Hf(NEtMe)4 adsorbed on α-cristobalite SiO2(101) with 4.9 single silanols per nm², non-dissociative adsorption, θ = 0.61 nm⁻²
functional: r²SCAN+rVV10
remark: at best metastable, as a reacted form is lower in r2SCAN+rVV10
energy cost of deforming the surface to its adsorbed geometry: 0.34 eV
adsorbate distortion energy: 0.26 eV
interaction energy of the deformed adsorbate and surface: -1.69 eV
nonlocal vdW term of the adsorption energy: -0.66 eV

EtOH adsorbed on Si(100)-(2×1), with one H on each dimer atom, coverage 0.85 per nm², intact
functional: r²SCAN+rVV10
energy cost of deforming the surface to its adsorbed geometry: 0.01 eV
adsorbate distortion energy: 0.01 eV
interaction energy of the deformed adsorbate and surface: -0.35 eV
nonlocal vdW term of the adsorption energy: -0.19 eV

O₃ on the bare (110) surface of rutile TiO₂, non-dissociative adsorption, θ = 0.87 nm⁻²
functional: r²SCAN+rVV10
remark: the gap nearly closes, so it's sensitive to the cell and method
energy cost of deforming the surface to its adsorbed geometry: 0.17 eV
adsorbate distortion energy: 0.04 eV
interaction energy of the deformed adsorbate and surface: -1.11 eV
nonlocal vdW term of the adsorption energy: -0.25 eV
ΔZPE of adsorption: 0.05 eV
highest harmonic wavenumber of the adsorbate: 1118 cm^-1

Ta(NMe2)5 adsorbed on bare monoclinic HfO2(-111), non-dissociative adsorption, θ = 0.76 nm⁻²
functional: r²SCAN+rVV10
remark: partly dissociated, with a bond stretched by over 18%
energy cost of deforming the surface to its adsorbed geometry: 1.58 eV
adsorbate distortion energy: 3.98 eV
interaction energy of the deformed adsorbate and surface: -8.13 eV
nonlocal vdW term of the adsorption energy: -1.28 eV

Cl₂ adsorbed on the fluorinated α-Al₂O₃(0001) surface with a bridging F density of 15.3 nm⁻², non-dissociative adsorption, θ = 0.73 nm⁻²
functional: r²SCAN+rVV10
energy cost of deforming the surface to its adsorbed geometry: 0.00 eV
adsorbate distortion energy: 0.00 eV
interaction energy of the deformed adsorbate and surface: -0.18 eV
nonlocal vdW term of the adsorption energy: -0.13 eV
ΔZPE of adsorption: 0.01 eV
highest harmonic wavenumber of the adsorbate: 553 cm^-1

BuSH adsorbed on β-Si3N4(0001) with 6.0 NH2 and 6.0 NH per nm², non-dissociative adsorption, θ = 0.67 nm⁻²
functional: r²SCAN+rVV10
energy cost of deforming the surface to its adsorbed geometry: 0.01 eV
adsorbate distortion energy: 0.01 eV
interaction energy of the deformed adsorbate and surface: -0.54 eV
nonlocal vdW term of the adsorption energy: -0.30 eV